B3LYP-D4/C-PCM predicts that the intermediate in the aqueous cleavage of the Ga-O bond of Ga(OH)2(H2O)-OIn(OH)2(H2O) (a cluster model of an oxide of In, Ga, Zn or Sn, such as IGZO or ITO) by HF with H3O⁺ (3 further explicit waters, etchant at 1 mol/L, its parts already together, a path on which the metal first binds the new group; at this point: with the bond whole and a new group other than water on the metal) has a Ga-O distance (bond to the leaving group) of 1.885 Å, a Ga-F distance (new bond) of 1.820 Å and an angle between the new bond and the bond to the leaving group of 109 degrees.